- alpha-quartz silicon dioxide (P3_221), +2.4% shear, axes [11-20] and [0001]: PBEsol median photon energy hν for optical transitions 12.79 eV, strain energy 1.222 meV atom⁻¹, shear component of the stress tensor 1.267 GPa